DFT results

We ran r2SCAN+rVV10 on C17H11BrN2 (P-1) and found that its energy spacing of the two uppermost valence bands is 0.08 eV.
When Zn4Al (R-3m) is calculated with DFT (r2SCAN), the nearest-neighbour Zn–Zn distance is 2.70 Å and the d_NN(Zn–Al) is 2.76 Å.
We ran r2SCAN+rVV10 on RbBa2Cl5 (Immm) and found that its cell volume per atom is 33.9 Å3/atom.
We ran DFT (r2SCAN) on In4Sn (C2/m) and found that its cell volume per atom is 26.6 Å3/atom.
When CsHgCl3 (P32) is calculated with r2SCAN+rVV10, the in-plane (ab) hole effective mass is 1.5 mₑ and the c-axis hole mass m_h,c is 1.2 mₑ.
When Ni2CoSe2 (Ibam) is calculated with hybrid DFT (HSE06), the largest unsigned sphere-projected magnetic moment among cobalt sites is 1.76 Bohr magnetons and the largest unsigned sphere-projected magnetic moment among nickel sites is 0.99 Bohr magnetons.
When MgMn4S6 (P-1) is calculated with DFT (r2SCAN), the cell volume per atom is 17.9 Å3/atom.
When (NH4)2TiF5 (Pnma) is calculated with r2SCAN+U+rVV10, the avg. Bader vol. (N) is 14.3 Å³, the avg. Bader vol. (H) is 2.4 Å³, the avg. Bader vol. (Ti) is 8.1 Å³ and the avg. Bader vol. (F) is 15.0 Å³.
We ran r2SCAN+U on Ti2O3F (Pmn21) and found that its logarithmic volume derivative of the magnetic moment is 0.26 and its bulk modulus is 179 GPa.
When ordered Rb0.25Na0.75Li3SiO4 (I4/m) is calculated with DFT (r2SCAN), the C16 is 0.1 GPa.
When Zr2ZnAl3 (P63/mmc) is calculated with DFT (r2SCAN), the unscreened plasma frequency is 2.83 eV, the √⟨v_F²⟩ is 3.17 ×10⁵ m/s, the resistivity–mean free path product (ρλ) is 22.3 ×10⁻¹⁶ Ω m², the lowest plasma frequency ω_p is 2.53 eV, the largest principal plasma frequency is 3.34 eV and the ρ_0λ along the best axis is 17.2 ×10⁻¹⁶ Ω m².
We ran r2SCAN+SOC on CuBSeS (I212121) and found that its energy separation of the spin-split valence bands is 31 meV, its coefficient α of the SOC-induced valence-band spin splitting is 0.44 eV Å and its spin splitting Δ_CB is 8 meV.
We ran DFT (r2SCAN) on CaGdO2 (R-3m) and found that its compression modulus is 135 GPa.
When Zr2Ru5InSi2 (P4/mbm) is calculated with DFT (r2SCAN), the ε_2 at 3 eV excluding the intraband (Drude) term is 21 and the ε_2 at 5 eV excluding the intraband (Drude) term is 10.
We ran DFT (r2SCAN) on YPdPt4 (P-6m2) and found that its avg. Bader vol. (Y) is 15.2 Å³, its avg. Bader vol. (Pd) is 16.2 Å³ and its avg. Bader vol. (Pt) is 19.1 Å³.
When InSn2Bi (Fm-3m) is calculated with r2SCAN+rVV10, the cell volume per atom is 27.7 Å3/atom.